the aqueous equilibrium [Ta(O2)(OH)4(H2O)]⁻ + H2O2 ⇌ [Ta(O2)2(OH)2(H2O)]⁻ + 2 H2O (ligand, in any protonation state: peroxide) was studied in r²SCAN-D4/SMD//B3LYP-D4 with no outer waters (remark: not checked against measurements, and ωB97M-V/SMD's mean absolute error on binding constants is 8.1 log units), where its log K at 25 °C equals 7.1. Within ωB97M-V without VV10//ωB97X-D3(BJ), gaseous NSi2H6 (name: disilylaminyl radical) is found to have an electric dipole moment of 0.69 D. Within r²SCAN+rVV10, the reaction MoO2Cl2 → MoO2Cl* + Cl* at a full inhibitor layer of butylphosphonic acid (bound by BuPO3H2 → PC4H10O3* + ½ H2; 5.9 per nm²) on Mo(110) (clean surface) (1.54 nm² supercell) (remark: not checked against measurements; from a constrained structure, not a true saddle; its electronic state is in doubt; the adsorbed precursor is ionized, so this holds only at about one per cell; the inhibitors move aside, over an unknown barrier) is found to have a reaction barrier from the adsorbed state of 5.46 eV. Within scalar-relativistic r²SCAN, an isolated O⁰–O⁰ atom pair (lowest electronic state found, classical scattering by the repulsive part of the potential, O striking O at rest, by laboratory energy) (remark: not checked against measurements; the basis may hold a barely bound electron too tightly) is found to have a nuclear stopping power per unit atomic number density at 200 eV of 121 eV Å², a nuclear stopping power per unit atomic number density at 600 eV of 209 eV Å², a nuclear stopping power per unit atomic number density at 2000 eV of 295 eV Å² and a nuclear stopping power per unit atomic number density at 6000 eV of 302 eV Å². Within PBEsol ΔSCF on HSE06 geometries, a Si atom (bonded to 3 O at 1.61 to 1.64 Å and 1 Si at 2.57 Å; 1.3 Å from the defect's centre; 4.9 Å into the amorphous SiO2 from the interface at the Si face (0001) of 4H-SiC) at an O vacancy (charge 0; 4.6 Å into the amorphous SiO2 from the interface at the Si face (0001) of 4H-SiC) in a stack of nitrided SiO2 on the polar faces of 4H-SiC (remark: atoms' shifts narrowly missed their lab check; one small model of the interface; the frozen core made Si's shifts 12% too large in test molecules; includes this model's interface dipole) is found to have a Si 2p core-level shift (CLS) referenced to the average binding energy inside the 4H-SiC with the defect absent of 2.00 eV, an initial-state component of the Si 2p binding-energy shift, referenced to the average peak position inside pristine 4H-SiC of 0.98 eV and a screening term in ΔEB(Si 2p), with the mean line inside the defect-free 4H-SiC taken as zero of 1.02 eV. Within HISS, an N vacancy near the interface of Al2O3 on GaN(0001) (1.5 Å into the GaN from interface 1, the Ga face, (0001), of GaN against Al2O3, at a site bonded to 4 Ga) (remark: one site in one model; not converged with the cell's size; the same calculation in HSE06 missed its lab check) is found to have an effective correlation energy U_eff at charge state -1 of 1.55 eV and an effective correlation energy U_eff at charge state -2 of -0.37 eV. 2-butyne adsorbed on hydroxylated α-Al2O3(0001), with 15.3 bridging OH per nm² (molecular adsorbate, areal density 0.73 nm⁻²) was studied in HSE06-D3//r²SCAN+rVV10 (remark: not checked against measurements), where its Ead (negative values indicate attraction to the surface) equals -0.60 eV. Within transition-state theory with Eckart tunneling on ωB97M-V//ωB97X-D3(BJ), the gas-phase ligand exchange Ga(CH3)3 + SiH2Cl2 → Ga(CH3)2Cl + SiH2ClCH3 (remark: not checked against measurements) is found to have a log₁₀ of the rate coefficient in cm³ molecule⁻¹ s⁻¹ at 100 °C in the high-pressure limit of -28.6, a log₁₀ of the rate coefficient in cm³ molecule⁻¹ s⁻¹ at 200 °C in the high-pressure limit of -25.7, a log₁₀ of the rate coefficient in cm³ molecule⁻¹ s⁻¹ at 300 °C in the high-pressure limit of -23.8 and a log₁₀ of the rate coefficient in cm³ molecule⁻¹ s⁻¹ at 400 °C in the high-pressure limit of -22.4. Within HSE06 on r²SCAN geometries, an O atom (bonded to 1 Ga and 2 Zn; 2.92 Å from the defect) at interstitial H (charge -1; as H on metal; nearest metals Zn at 1.6 Å, In at 1.8 Å, Zn at 3.0 Å, Ga at 3.2 Å and In at 3.3 Å) in amorphous InGaZnO4 cooled from the melt at 270 K/ps (remark: such values missed their lab check; a learned potential made the glass; usually not the lowest form at this charge; includes a lasting rearrangement of the glass) is found to have an electric quadrupole coupling constant C_Q of the O-17 nucleus of -4.75 MHz. SiBr2I adsorbate on the silicon-terminated (111) face of TiSi2 in the C54 structure was studied in rev-vdW-DF2, where its Bader net charge Q_ads equals -0.50 e, its Δφ on adsorption at 1.36 nm² per adsorbate equals 0.49 eV and its highest harmonic vibrational frequency of the adsorbate equals 364 cm⁻¹. Within HSE06 on r²SCAN geometries, the γ-line for a rigid shift of 1/6[11-2] on the (111) plane of indium arsenide (InAs) (F-43m) (glide set) (remark: not checked against measurements; the cell has little or no gap) is found to have an unstable stacking energy, atoms relaxed only perpendicular to the fault plane of 1054 mJ/m² and a generalized stacking fault energy (GSFE) at the end of the slip path, relaxed only normal to the fault plane of 31.1 mJ/m². the gas-phase dissociative ionization e⁻ + BMe3(NMe3) → BMe3 + NMe3⁺ + 2 e⁻ was studied in ωB97M-V//ωB97X-D3(BJ) (remark: not checked against measurements), where its Eth (thermochemical, 0 K) equals 8.38 eV.